Simulation summary

O4SbSc (Cmmm)
functional: mBJ
calculated smallest direct gap: 3.252 eV

H6OsTh (R-3m), +3% biaxial strain in the (10-10) plane, other dimensions held
functional: HSE06
calculated smallest direct gap: 3.603 eV

AlCuSTe (I212121)
functional: HSE06
calculated smallest direct gap: 1.786 eV

O4PbSi (I-4)
functional: HSE06
calculated smallest direct gap: 4.077 eV

rock-salt MgO, -1% uniaxial strain along [001]
functional: r²SCAN
calculated smallest direct gap: 5.772 eV
measured: unstrained MgO (Fm-3m): band gap = 7.8 eV (direct)

Se2Te (C2)
functional: r²SCAN
calculated smallest direct gap: 1.339 eV

Ag3NbS2TeSe (Cm), +2% biaxial strain in the (001) plane, other dimensions held
functional: r²SCAN
calculated smallest direct gap: 1.928 eV

moissanite-6H (CSi), +0.8% biaxial strain in the (0001) plane
functional: LDA
calculated smallest direct gap: 3.163 eV
measured: unstrained CSi (cubic, F-43m): smallest direct gap = 6.0 eV (300 K)

S5V2 (P21/m)
functional: TASK
remark: doubtful: the gap is so narrow that the bands may be crossed or inverted
calculated smallest direct gap: 0.119 eV

Ba2Bi2O2S3 (C2/m), -2.25% biaxial strain in the (100) plane, other dimensions held
functional: r2SCAN0
calculated smallest direct gap: 3.232 eV

Ga3I3SeTe2Zn3 (P31m)
functional: optB88-vdW
calculated smallest direct gap: 0.706 eV

Al2NP (P3m1)
functional: HSE06
calculated smallest direct gap: 0.350 eV